Calculated properties

According to optB86b-vdW, a bilayer of MoSSe (Se-Mo-S from the bottom) on MoSe2 midway between AbA BcB and AbA CaC stacking (sites lettered from the bottom, anions in capitals, strained to a common lattice) (remark: not checked against measurements) has an electrostatic potential step (vacuum above minus below) of -742.0 mV. According to optB86b-vdW, a bilayer of GaSe-type In2SSe (Se-In-In-S from the bottom) on InSe in AbbA AbbA stacking (sites lettered from the bottom, anions in capitals, strained to a common lattice) (remark: not checked against measurements) has an electrostatic potential step (vacuum above minus below) of -232.0 mV. At the HSE06-D3(BJ) on r²SCAN+rVV10 geometries level, the polar AbA BcB configuration of parallel bilayer WSe2 (layers pressed together at 4 GPa, registry given from bottom to top, anions as capital letters) (remark: not checked against measurements) shows an electrostatic potential step (vacuum above minus below) of -92.4 mV. According to rev-vdW-DF2, a bilayer of α-In2Se3-type Ga2S3 (fourfold side down) in AbBcA AbBcA stacking (anion positions in capital letters, lowest atomic plane first) (remark: not checked against measurements) has an electrostatic potential step (vacuum above minus below) of -2779.6 mV. At the optB86b-vdW level, SnS2 on GaSe (antiparallel heterobilayer, AbbA AcB stacking) (bottom-up stacking notation, uppercase anions, strained into a commensurate 1×1 cell) (remark: not checked against measurements) shows an electrostatic potential step (vacuum above minus below) of -33.7 mV. At the rev-vdW-DF2 level, an AcBbA BcCaB-stacked α-In2Se3 bilayer with the fourfold-coordinated sides facing inward (ε_biaxial = +1%, registry given bottom first, anions in caps) (remark: not checked against measurements; a layer's own planes slip at some shifts, so it may keep its form only by symmetry) shows an electrostatic potential step (vacuum above minus below) of -6.3 mV, an interlayer shear mode of rigid layers of 12.4 cm-1, an interlayer breathing mode of rigid layers of 21.4 cm-1 and a mean electrostatic potential at the upper layer's atoms minus the lower's of -6.7 mV. According to rev-vdW-DF2, a parallel bilayer of boron phosphide on WS2 in AbA Ab stacking (sites lettered from the bottom, anions in capitals, strained to a common lattice) (remark: not checked against measurements) has an electrostatic potential step (vacuum above minus below) of 86.9 mV. According to HSE06-D3(BJ) on r²SCAN+rVV10 geometries, a WSSe-on-MoSe2 heterobilayer in AbA BaB registry (Se-W-S with Se at the interface) (bottom-up stacking notation, uppercase anions, strained into a commensurate 1×1 cell) (remark: not checked against measurements) has an electrostatic potential step (vacuum above minus below) of -708.2 mV. According to HSE06-D3(BJ) on r²SCAN+rVV10 geometries, bilayer MoSe2 capped with a single layer of WSe2 in an AbA BaB AbA arrangement (bottom-up stacking notation, uppercase anions, strained into a commensurate 1×1 cell) (remark: not checked against measurements) has an electrostatic potential step (vacuum above minus below) of 28.0 mV and an out-of-plane 2D polarization (positive upward) of 0.248 pC/m. According to HSE06-D3(BJ) on r²SCAN+rVV10 geometries, a 3-layer stack of WSi2N4 in AbBcBbA BcCaCcB CbBaBbC stacking (anion positions in capital letters, lowest atomic plane first) (remark: not checked against measurements) has an electrostatic potential step (vacuum above minus below) of 128.9 mV and an out-of-plane 2D polarization (positive upward) of 1.141 pC/m. At the HSE06-D3(BJ) on r²SCAN+rVV10 geometries level, few-layer MoS2 (4 layers, stacking order AbA CaC AcA CbC) (anion positions in capital letters, lowest atomic plane first) (remark: not checked against measurements) shows an electrostatic potential step (vacuum above minus below) of 0.0 mV and an out-of-plane 2D polarization (positive upward) of 0.000 pC/m. At the optB86b-vdW level, bilayer HfS2 stacked AbC AcB with one layer rotated in plane by 180° (ε_biaxial = +4%, registry given bottom first, anions in caps) (remark: not checked against measurements) shows an electrostatic potential step (vacuum above minus below) of 2.5 mV, an interlayer shear mode of rigid layers of 13.7 cm-1, an interlayer breathing mode of rigid layers of 30.8 cm-1 and a mean electrostatic potential at the upper layer's atoms minus the lower's of -1.4 mV. According to optB86b-vdW, a parallel bilayer of PtS2 on H-MoTe2 midway between AbA BcA and AbA CaB stacking (sites lettered from the bottom, anions in capitals, strained to a common lattice) (remark: not checked against measurements) has an electrostatic potential step (vacuum above minus below) of -318.3 mV. According to HSE06-D3(BJ) on r²SCAN+rVV10 geometries, an antiparallel bilayer of H-WTe2 on H-MoTe2 in AbA AcA stacking (sites lettered from the bottom, anions in capitals, strained to a common lattice) (remark: not checked against measurements) has an electrostatic potential step (vacuum above minus below) of 13.1 mV. At the HSE06-D3(BJ) on r²SCAN+rVV10 geometries level, a 4-layer stack of InSe in AbbA BccB CaaC AbbA stacking (sites lettered from the bottom, anions in capitals) (remark: not checked against measurements; rough at this method's coarser settings) shows an electrostatic potential step (vacuum above minus below) of 2.0 mV and an out-of-plane 2D polarization (positive upward) of 0.018 pC/m. At the optB86b-vdW level, bilayer PtSe2 stacked AbC AcB with one layer rotated in plane by 180° (layers pressed together at 2 GPa, registry given from bottom to top, anions as capital letters) (remark: not checked against measurements) shows an electrostatic potential step (vacuum above minus below) of 107.3 mV, an interlayer shear mode of rigid layers of 23.0 cm-1, an interlayer breathing mode of rigid layers of 37.9 cm-1 and a mean electrostatic potential at the upper layer's atoms minus the lower's of 91.7 mV.